DFT results

Task: estimate the HSE06 result for N on O's site in amorphous In-Zn oxide (In:Zn = 1:1) (at an O site originally bonded to In at 2.08 Å, In at 2.12 Å, In at 2.15 Å) (remark: a learned potential made the glass; not checked against measurements, and a related check on crystals missed; a single hole may be bound too weakly; one site in one model; may include the glass's own relaxation).
Answer: transition level below conduction band (0/-1) 0.33 eV and transition level above valence band (0/-1) 1.61 eV